Computed values

At the r2SCAN level, TiV8Mo3 (P3m1, trigonal) shows a bulk modulus B of 209 GPa.
According to r2SCAN, PtAgBi (F-43m, cubic) has a bulk modulus B of 102 GPa.
At the r2SCAN+rVV10 level, AgF2 (Pbcn, orthorhombic) shows a bulk modulus B of 43 GPa.
At the r2SCAN+rVV10 level, La4Te3 (I-43d) shows a bulk modulus B of 63 GPa.
According to r2SCAN, CaPdPtIn2 (P4/nmm, tetragonal) has a bulk modulus B of 87 GPa.
According to r2SCAN, Ti3Ni2Rh2 (C2/m, monoclinic) has a bulk modulus B of 191 GPa.
At the r2SCAN level, Sc4Sn3 (I-43d, cubic) shows a bulk modulus B of 74 GPa.
According to r2SCAN, La2IrAl3 (R-3m, rhombohedral) has a bulk modulus B of 94 GPa.